Relaxed structures from a DFT study of an ordered monolayer of the carboxylic acid C12H22O2 (R-COOH → RCOO* + ½ H2, R = undec-10-enyl) on bare W(110)

They can include metastable forms, forms that only their symmetry keeps from distorting, and reference structures, such as a clean host or a free molecule. Many lattices were held, and may come from another functional. Learned potentials proposed many of the starting structures, and made any amorphous part.

A slab (12 C, 21 H, 2 O and 12 W atoms), relaxed in rev-vdW-DF2 with the first 6 atoms held:
47
Lattice="0.9126 5.1624 0 -3.6504 2.5812 0 0 0 42" pbc="T T F"
W -1.825 1.291 1
W -2.738 3.872 1
W 0 3.872 1
W 0 0 3.235
W -0.913 2.581 3.235
W -1.825 5.162 3.235
W -1.824 1.29 5.505
W -2.749 3.864 5.482
W 0.012 3.883 5.47
W -1.808 5.15 7.618
W -0.965 2.615 7.654
W 0.879 5.129 7.822
O -0.671 1.368 9.404
O -2.101 6.317 9.384
C -1.901 1.963 9.66
H -0.789 4.354 10.854
C -2.028 2.586 11.029
H -2.979 3.141 11.051
H 0.07 2.934 11.457
C -0.891 3.476 11.518
H -2.152 1.731 11.727
C -1.161 3.919 12.96
H -2.112 4.487 12.994
H 0.122 5.671 12.995
H -1.333 3.021 13.587
C -0.051 4.755 13.594
H -2.749 6.772 13.558
C -0.353 5.141 15.043
H -0.013 1.745 15.111
H -1.313 5.694 15.084
H -2.858 2.849 15.647
H -0.515 4.221 15.639
C -0.168 0.818 15.698
C -0.468 1.179 17.152
H -1.424 1.737 17.205
H -2.862 5.525 17.246
H -2.054 4.037 17.747
H 0.278 5.415 17.737
C -3.013 4.585 17.812
C 0.342 2.333 19.283
H -0.613 2.894 19.333
H -2.009 6.696 19.459
H 0.188 1.397 19.85
C -2.227 5.726 19.929
C -1.52 5.35 20.997
H -0.735 5.981 21.421
H -1.703 4.392 21.493

A slab (12 C, 21 H, 2 O and 12 W atoms), relaxed in rev-vdW-DF2 with the first 6 atoms held:
47
Lattice="0.9126 5.1624 0 -3.6504 2.5812 0 0 0 42" pbc="T T F"
W -1.825 1.291 1
W -2.738 3.872 1
W 0 3.872 1
W 0 0 3.235
W -0.913 2.581 3.235
W -1.825 5.162 3.235
W -1.822 1.295 5.499
W -2.741 3.868 5.499
W 0 3.873 5.454
W -1.826 5.161 7.586
W -0.895 2.588 7.751
W 0.895 5.156 7.754
O -3.395 2.441 9.843
O -1.158 2.657 9.834
C -2.271 2.505 10.451
C -2.231 2.379 11.95
H -2.551 5.766 12.001
H -1.256 1.934 12.211
H -2.221 3.401 12.38
H 0.224 4.665 12.375
C -2.467 6.725 12.547
C -2.251 6.468 14.039
H 0.186 2.097 14.146
H -1.277 5.957 14.18
H -3.07 2.273 14.573
H -0.673 3.575 14.595
C 0.3 3.053 14.695
C -3.079 5.338 16.171
H -0.651 0.972 16.283
H -2.106 4.815 16.264
H -2.958 6.291 16.722
C -0.519 1.92 16.841
H -1.488 2.45 16.763
C -0.227 1.607 18.309
H -2.912 3.649 18.385
H -0.548 4.992 18.436
H -0.082 2.553 18.868
H -1.377 6.478 18.906
C -0.41 5.945 18.984
H 0.846 5.093 20.521
C -0.112 5.648 20.461
H -1.405 3.866 20.67
H -0.875 1.433 21.009
C -1.187 4.842 21.125
C -1.888 5.23 22.194
H -2.665 4.601 22.634
H -1.703 6.195 22.678

A slab (12 C, 21 H, 2 O and 12 W atoms), relaxed in rev-vdW-DF2 with the first 6 atoms held:
47
Lattice="0.9126 5.1624 0 -3.6504 2.5812 0 0 0 42" pbc="T T F"
W -1.825 1.291 1
W -2.738 3.872 1
W 0 3.872 1
W 0 0 3.235
W -0.913 2.581 3.235
W -1.825 5.162 3.235
W -1.814 1.305 5.468
W -2.739 3.869 5.505
W -0.009 3.865 5.485
W -3.637 2.579 7.633
W -1.872 5.197 7.639
W -0.951 2.542 7.821
O -0.265 1.204 9.429
O -1.573 3.934 9.391
C -2.785 4.577 9.637
H 0.183 3.672 10.774
C -2.776 5.404 10.901
H -1.759 5.826 10.999
H -0.541 1.637 12.029
C -3.174 4.629 12.165
H -2.502 3.761 12.32
H -0.046 3.903 13.132
C 0.505 2.973 13.382
H -2.101 5.87 13.579
H -1.137 2.058 14.451
C -0.096 2.38 14.655
H -3.194 4.046 14.947
H -0.587 4.315 15.478
C -0.093 3.38 15.812
H -2.697 6.241 16.048
H -1.828 2.608 16.85
C -0.78 2.883 17.083
H -0.291 1.953 17.434
H -1.227 4.862 17.838
C -0.766 3.922 18.205
H 0.284 4.176 18.45
H -2.547 3.263 19.249
C -1.482 3.466 19.474
H -1.051 2.506 19.818
H -1.806 5.46 20.301
C -1.387 4.485 20.616
H -0.313 4.67 20.825
C -2.064 4.019 21.872
H -1.917 2.96 22.125
H -2.958 5.846 22.483
C -2.794 4.784 22.688
H -3.25 4.384 23.596

A slab (12 C, 21 H, 2 O and 12 W atoms), relaxed in rev-vdW-DF2 with the first 6 atoms held:
47
Lattice="0.9126 5.1624 0 -3.6504 2.5812 0 0 0 42" pbc="T T F"
W -1.825 1.291 1
W -2.738 3.872 1
W 0 3.872 1
W 0 0 3.235
W -0.913 2.581 3.235
W -1.825 5.162 3.235
W -1.826 1.291 5.454
W -2.734 3.876 5.5
W -0.003 3.868 5.5
W 0.001 0.002 7.587
W -0.928 2.576 7.751
W -1.807 5.171 7.756
O -0.665 2.478 9.83
O -2.075 5.271 9.85
C 0.45 2.587 10.454
C 0.413 2.635 11.954
H -0.175 4.728 11.953
H -0.545 2.197 12.276
H -2.107 7.043 12.287
H -2.421 4.595 12.36
C 0.53 4.072 12.499
C 0.231 4.101 13.999
H -1.283 1.015 14.093
H -0.78 3.679 14.167
H -3.245 3.319 14.537
H -2.724 6 14.527
C 0.297 5.484 14.642
C -0.103 5.467 16.117
H -1.583 2.391 16.227
H -1.131 5.062 16.209
H 0.082 2.068 16.722
H 0.547 4.758 16.667
C -0.952 1.674 16.789
C -1.393 1.651 18.252
H -1.526 6.452 18.314
H -1.896 3.755 18.383
H -0.788 0.911 18.81
C -1.285 3.013 18.934
H -0.24 3.375 18.868
C -1.715 2.99 20.408
H -2.773 2.661 20.464
H -2.156 5.148 20.63
H -1.121 2.237 20.955
C -1.569 4.328 21.068
C -0.77 4.586 22.107
H -0.692 5.585 22.541
H -0.169 3.797 22.57

A slab (24 C, 42 H, 4 O and 28 W atoms), relaxed in rev-vdW-DF2 with the first 14 atoms held:
98
Lattice="4.563 10.3248 0 -3.6504 2.5812 0 0 0 42" pbc="T T F"
W -1.825 1.291 1
W -2.738 3.872 1
W 0 3.872 1
W -0.913 6.453 1
W 1.825 6.453 1
W 0.913 9.034 1
W 3.65 9.034 1
W 0 0 3.235
W -0.913 2.581 3.235
W -1.825 5.162 3.235
W 0.913 5.162 3.235
W 0 7.744 3.235
W 2.738 7.744 3.235
W 1.825 10.325 3.235
W -2.739 3.865 5.44
W -1.82 1.292 5.459
W 0.003 3.874 5.517
W 1.814 6.446 5.503
W -0.91 6.452 5.529
W 0.919 9.048 5.487
W 3.643 9.029 5.492
W 0.015 0.038 7.585
W -0.938 2.545 7.61
W 0.037 7.745 7.648
W -1.887 5.112 7.72
W 2.709 7.797 7.731
W 1.852 10.361 7.743
W 0.94 5.188 7.832
O -0.573 5.288 9.415
O -1.21 7.553 9.406
C -1.588 6.222 9.658
O 3.001 7.695 9.815
O 1.591 10.445 9.809
C 0.474 10.307 10.428
H -0.044 1.899 10.797
C 1.437 3.479 11.025
H -2.039 3.902 11.029
H 0.657 4.251 11.139
C 0.89 2.093 11.361
H 1.078 8.015 11.589
H -1.407 6.304 11.744
H -0.635 8.269 11.934
C 0.521 10.091 11.91
C 0.379 8.589 12.225
H 1.487 10.468 12.281
H 3.362 8.078 12.398
H -2.627 2.405 12.825
C 0.656 1.944 12.867
H 3.869 10.565 12.901
H -0.127 2.652 13.205
C -3.348 3.102 13.297
H -2.069 4.826 13.397
H 1.191 6.209 13.389
C 0.637 8.282 13.699
H -0.513 6.452 13.786
C 0.509 6.796 14.036
H 1.652 8.632 13.974
H -0.061 8.864 14.331
H 1.753 11.132 14.694
C -3.303 2.906 14.814
H 3.685 8.866 14.963
H -2.315 3.249 15.183
H 1.353 4.406 15.211
H -0.4 0.98 15.304
C 1.05 11.782 15.252
C 0.793 6.479 15.504
H -0.361 4.651 15.559
C 0.656 4.994 15.839
H 1.814 6.821 15.763
H 0.109 7.066 16.147
H 1.779 9.467 16.577
C 1.255 11.559 16.75
H 0.068 9.749 16.913
H -2.225 5.179 17.018
H 2.273 11.897 17.03
C 1.087 10.098 17.168
C 0.905 4.678 17.314
H 4.207 9.615 17.325
H -0.286 2.869 17.359
C 0.733 3.195 17.642
H 1.925 5.002 17.599
H 0.213 5.278 17.937
H 1.916 7.734 18.491
C 1.345 9.864 18.663
H -2.121 3.33 18.842
H 2.357 10.248 18.904
C 1.257 8.417 19.045
C 0.975 2.87 19.123
H 0.633 10.454 19.268
C -2.786 3.987 19.42
H -1.661 5.807 19.391
H 0.267 3.435 19.756
C 0.447 7.912 19.98
H 0.441 6.845 20.214
C 0.023 0.857 20.3
H 0.903 12.684 20.468
H -0.231 8.551 20.554
H -0.658 1.472 20.897

A slab (24 C, 42 H, 4 O and 28 W atoms), relaxed in rev-vdW-DF2 with the first 14 atoms held:
98
Lattice="0 7.7436 0 -6.3882 2.5812 0 0 0 42" pbc="T T F"
W -1.825 1.291 1
W -5.476 3.872 1
W -2.738 3.872 1
W 0 3.872 1
W -3.65 6.453 1
W -0.913 6.453 1
W -4.563 9.034 1
W 0 0 3.235
W -3.65 2.581 3.235
W -0.913 2.581 3.235
W -4.563 5.162 3.235
W -1.825 5.162 3.235
W -5.476 7.744 3.235
W -2.738 7.744 3.235
W -1.831 1.303 5.475
W -5.464 3.858 5.489
W -2.75 3.883 5.49
W -6.38 6.444 5.483
W -3.668 6.469 5.504
W -0.91 6.45 5.481
W -4.548 9.014 5.509
W -0.912 2.58 7.631
W -1.791 5.151 7.604
W -0.022 7.747 7.605
W -3.633 2.589 7.735
W -4.586 5.156 7.731
W -2.711 7.729 7.752
W -5.504 7.758 7.804
O -3.82 2.795 9.844
O -4.348 4.977 9.815
O -2.961 7.721 9.792
O -5.198 7.784 9.891
C -4.048 3.903 10.445
C -4.051 7.795 10.459
H -2.221 5.408 11.642
H -2.227 1.505 11.758
H -1.694 3.737 11.842
C -3.85 4.002 11.929
H -1.789 7.571 11.997
C -3.917 7.933 11.954
C -2.415 4.486 12.22
H -4.58 4.722 12.337
C -2.494 8.349 12.341
H -4.673 8.662 12.297
H -4.027 3.024 12.401
H -4.197 6.97 12.424
H -0.515 6.086 13.41
H -0.605 2.204 13.486
H -0.139 0.523 13.741
H -0.045 4.407 13.669
C -2.18 4.742 13.707
C -2.271 8.616 13.826
C -0.752 5.188 14.012
C -0.831 1.31 14.1
H -2.892 5.512 14.065
H -2.969 1.654 14.184
H -2.413 3.828 14.286
H -2.504 7.712 14.42
H -5.258 5.525 15.198
H -5.222 9.399 15.176
H -4.76 7.718 15.439
H -4.791 3.843 15.454
C -0.505 5.484 15.491
C -0.536 1.614 15.566
C -5.481 4.632 15.813
H -1.208 6.268 15.832
C -5.46 8.504 15.783
H -1.224 2.403 15.926
H -0.744 4.587 16.094
H -0.759 0.722 16.184
H -3.518 2.381 16.923
H -3.51 6.254 16.916
H -3.051 4.574 17.191
H -3.062 8.445 17.199
C -5.186 4.937 17.28
C -5.198 8.806 17.257
C -3.743 5.366 17.534
C -3.759 9.234 17.535
H -5.872 5.731 17.633
H -5.89 9.599 17.599
H -5.426 4.05 17.894
H -5.448 7.917 17.866
H -1.777 3.152 18.63
H -1.745 7.023 18.611
C -3.49 1.811 19.013
C -3.461 5.689 19.008
C -2.063 6.18 19.239
C -2.095 2.306 19.253
H -4.216 2.585 19.334
H -4.182 6.467 19.331
H -3.657 4.805 19.64
H -3.687 8.668 19.641
C -1.236 1.808 20.146
C -1.202 5.682 20.129
H -0.198 6.1 20.245
H -0.235 2.229 20.267
H -1.503 0.966 20.79
H -1.469 4.843 20.778

A slab (24 C, 42 H, 4 O and 28 W atoms), relaxed in rev-vdW-DF2 with the first 14 atoms held:
98
Lattice="4.563 10.3248 0 -3.6504 2.5812 0 0 0 42" pbc="T T F"
W -1.825 1.291 1
W -2.738 3.872 1
W 0 3.872 1
W -0.913 6.453 1
W 1.825 6.453 1
W 0.913 9.034 1
W 3.65 9.034 1
W 0 0 3.235
W -0.913 2.581 3.235
W -1.825 5.162 3.235
W 0.913 5.162 3.235
W 0 7.744 3.235
W 2.738 7.744 3.235
W 1.825 10.325 3.235
W -1.828 1.294 5.463
W -2.737 3.87 5.467
W -0.006 3.872 5.459
W 1.825 6.449 5.501
W -0.91 6.458 5.499
W 0.918 9.038 5.505
W 3.647 9.031 5.504
W -3.61 2.611 7.618
W -0.908 2.575 7.624
W -1.842 5.108 7.614
W 0.877 5.123 7.739
W -0.007 7.73 7.729
W 2.744 7.758 7.738
W 1.846 10.371 7.762
O 1.165 4.929 9.8
O -0.242 7.669 9.815
O 2.693 7.989 9.823
O 2.103 10.157 9.841
C -1.357 7.465 10.41
C 2.509 9.098 10.438
H -0.817 4.972 11.314
H 1.092 2.631 11.546
C -1.368 7.013 11.837
C -1.564 5.486 11.946
H 4.016 9.135 11.895
C 2.908 9.19 11.89
H 2.444 7.117 12.176
H -0.414 7.293 12.306
H 2.627 10.184 12.275
H 1.461 4.94 12.369
C 2.335 8.057 12.743
H 1.25 8.223 12.871
H -0.891 2.981 13.031
H -2.61 3.235 13.369
C -1.423 5.053 13.404
C -1.592 3.556 13.667
H -0.424 5.364 13.773
H -2.153 5.61 14.024
H 0.425 10.338 13.997
C 2.982 7.895 14.12
H 2.494 5.802 14.205
H 2.851 8.816 14.72
H -0.82 1.14 14.902
C 2.397 6.689 14.858
H 1.308 6.839 14.996
C -1.349 3.23 15.142
H 2.036 11.74 15.284
H -0.33 3.567 15.418
C -1.501 1.757 15.521
H -2.039 3.834 15.764
H -0.887 6.801 15.998
H 0.482 8.889 16.099
C -0.62 8.933 16.208
C -1.128 7.59 16.738
H 1.416 5.037 16.793
H 2.821 7.154 16.942
H 3.894 9.75 16.857
C -1.208 1.519 17.003
H -0.181 1.867 17.229
H 2.187 10.031 17.232
C 3.211 10.39 17.45
H -1.88 2.156 17.612
H -0.663 5.041 17.787
C -0.569 7.181 18.101
H 0.537 7.213 18.079
H -2.138 5.732 18.47
C -1.034 5.785 18.52
H -0.878 7.921 18.865
C 3.508 10.206 18.945
H 0.419 10.648 18.88
H -0.033 0.261 19.149
C 3.409 8.78 19.393
H 2.821 10.833 19.543
H -0.466 3.186 19.664
C -0.58 5.379 19.931
H 0.52 5.5 19.993
C -0.95 3.965 20.268
C 2.586 8.329 20.344
H 2.559 7.273 20.627
H -1.018 6.07 20.675
H 1.912 9.002 20.883
C -1.824 3.6 21.21
H -2.062 2.55 21.395
H -2.335 4.341 21.833

A slab (24 C, 42 H, 4 O and 28 W atoms), relaxed in rev-vdW-DF2 with the first 14 atoms held:
98
Lattice="-9.1259 2.5812 0 -0.9126 -5.1624 0 0 0 42" pbc="T T F"
W -2.738 -3.872 1
W -9.126 -1.291 1
W -6.388 -1.291 1
W -3.65 -1.291 1
W -0.913 -1.291 1
W -7.301 1.291 1
W -4.563 1.291 1
W -7.301 -2.581 3.235
W -4.563 -2.581 3.235
W -1.825 -2.581 3.235
W -8.213 0 3.235
W -5.476 0 3.235
W -2.738 0 3.235
W 0 0 3.235
W -5.49 -3.858 5.475
W -2.735 -3.869 5.487
W -9.115 -1.309 5.496
W -6.373 -1.301 5.491
W -3.662 -1.278 5.49
W -0.92 -1.291 5.47
W -7.302 1.287 5.503
W -1.811 -2.568 7.627
W -8.227 -0.009 7.601
W -2.706 0.017 7.607
W -7.302 -2.597 7.737
W -4.541 -2.584 7.74
W -5.485 0.007 7.735
W -0.026 0.001 7.787
O -7.539 -2.436 9.816
O -4.574 -2.353 9.823
O -5.209 -0.197 9.817
O -8.856 2.473 9.877
C -4.775 -1.239 10.423
C -8.641 -2.54 10.464
H -2.318 -1.643 11.454
H -6.613 -3.286 11.939
C -4.381 -1.114 11.869
C -8.586 -2.423 11.962
H -3.269 -2.963 12.145
H -4.261 -0.039 12.077
C -3.092 -1.874 12.212
H -8.347 -1.362 12.182
H -9.587 -2.62 12.377
H -5.213 -1.47 12.506
H -6.936 0.792 12.58
C -6.593 1.846 12.588
H -0.545 -2.147 13.272
C -2.582 -1.488 13.599
H -2.364 -0.401 13.609
H -5.126 -3.676 13.855
C -7.131 -2.891 14.007
C -1.333 -2.246 14.045
H -6.858 -1.816 13.996
H -1.559 -3.329 14.112
H -3.384 -1.638 14.349
C -5.963 -3.691 14.581
H -8.008 -2.966 14.678
H -5.34 0.406 14.682
H -7.915 0.052 15.158
H -0.522 -0.678 15.293
C -0.797 -1.748 15.388
H -3.452 -3.947 15.696
H -5.179 -2.099 15.812
C -5.457 -3.166 15.923
C -8.724 0.048 15.915
H -9.01 -1.015 16.043
H -1.61 -1.78 16.14
C -4.257 -3.945 16.459
H -3.628 0.154 16.596
H -6.275 -3.185 16.668
H -6.184 -0.225 17.074
H -7.871 1.644 17.107
C -8.187 0.59 17.24
H -1.695 -4.157 17.548
H -3.419 -2.33 17.628
C -3.709 -3.391 17.773
C -7.021 -0.225 17.798
H -7.329 -1.284 17.9
H -9.005 0.617 17.985
C -2.508 -4.173 18.301
H -1.871 -0.076 18.427
H -4.51 -3.379 18.535
H -4.464 -0.527 19.108
H -6.2 1.336 19.053
C -6.525 0.281 19.161
H -9.023 -1.781 19.424
H -1.732 -2.56 19.516
C -1.975 -3.636 19.638
C -5.393 -0.543 19.696
H -7.363 0.28 19.881
C -9.884 -1.793 20.108
H -2.768 -3.697 20.405
C -5.453 -1.305 20.792
H -4.602 -1.903 21.124
C -9.787 -2.466 21.257
H -6.362 -1.353 21.401
H -7.962 2.165 21.537
H -0.581 0.075 21.965

A slab (12 C, 21 H, 2 O and 16 W atoms), relaxed in rev-vdW-DF2 with the first 8 atoms held:
51
Lattice="-5.4756 0 0 -0.9126 -5.1624 0 0 0 42" pbc="T T F"
W -5.476 -3.872 1
W -2.738 -3.872 1
W -3.65 -1.291 1
W -0.913 -1.291 1
W -4.563 -2.581 3.235
W -1.825 -2.581 3.235
W -2.738 0 3.235
W 0 0 3.235
W -5.472 -3.871 5.5
W -2.736 -3.862 5.496
W -3.638 -1.272 5.477
W -0.925 -1.303 5.494
W -0.992 -5.16 7.622
W -4.481 -2.621 7.667
W -1.808 -2.559 7.728
W -2.755 -0.064 7.739
O -5.195 -5.044 9.357
O -5.814 -2.763 9.358
C -4.819 -3.718 9.603
H -2.438 -4.779 10.334
C -4.096 -3.516 10.918
H -3.598 -2.531 10.884
C -3.092 -4.626 11.219
H -2.72 -0.417 11.358
H -4.861 -3.462 11.718
H -5.183 -0.521 11.855
H -1.641 -3.415 12.267
C -2.217 -4.346 12.439
C -0.345 -0.336 12.741
H -0.932 -1.264 12.886
H -2.855 -4.151 13.323
H -3.319 -1.399 13.402
H -5.285 -4.322 13.842
C -4.951 -0.096 13.975
C -3.985 -1.242 14.272
H -4.56 -2.183 14.383
H -1.035 -5.085 14.857
H -1.484 -2.29 14.956
H -2.57 -0.074 15.421
C -3.14 -1.018 15.527
C -2.168 -2.16 15.816
H -2.727 -3.111 15.908
H -3.808 -0.873 16.398
H -5.077 -3.172 16.521
H -0.826 -0.966 17.018
C -1.346 -1.942 17.096
C -5.814 -3.029 17.323
H -2.023 -1.871 17.966
C -5.767 -3.831 18.39
H -5.01 -4.614 18.488
H -1.008 -3.731 19.21

A slab (12 C, 21 H, 2 O and 16 W atoms), relaxed in rev-vdW-DF2 with the first 8 atoms held:
51
Lattice="-5.4756 0 0 -0.9126 -5.1624 0 0 0 42" pbc="T T F"
W -5.476 -3.872 1
W -2.738 -3.872 1
W -3.65 -1.291 1
W -0.913 -1.291 1
W -4.563 -2.581 3.235
W -1.825 -2.581 3.235
W -2.738 0 3.235
W 0 0 3.235
W -5.466 -3.876 5.508
W -2.735 -3.863 5.495
W -3.653 -1.302 5.482
W -0.913 -1.288 5.48
W -0.935 -5.162 7.662
W -1.784 -2.587 7.696
W -4.601 -2.523 7.692
W -2.759 -0.036 7.728
O -3.118 -2.742 9.324
C -2.649 -4.079 9.599
O -3.696 -4.945 9.715
H -4.993 -0.582 10.23
H -0.947 -3.295 10.634
C -1.711 -4.078 10.788
C -0.117 -0.242 11.104
H -0.878 -1.023 11.283
H -2.335 -3.767 11.651
H -3.17 -1.508 11.716
H -4.926 -4.369 12.131
C -4.667 -0.082 12.311
C -3.779 -1.287 12.611
H -4.405 -2.183 12.793
H -6.189 -4.998 13.203
H -1.246 -2.354 13.276
H -2.287 -0.114 13.643
C -2.875 -1.038 13.821
C -1.915 -2.183 14.14
H -2.491 -3.121 14.267
H -3.5 -0.827 14.711
H -4.879 -3.207 14.848
H -0.501 -0.994 15.269
C -1.071 -1.937 15.391
C -5.573 -3.074 15.699
H -6.129 -4.027 15.79
H -1.739 -1.778 16.259
H -2.992 -4.045 16.439
H -4.256 -1.865 16.914
C -4.766 -2.846 16.987
C -3.751 -3.923 17.224
H -5.454 -2.782 17.85
C -3.722 -4.742 18.279
H -2.047 -0.355 18.384
H -4.461 -4.662 19.082
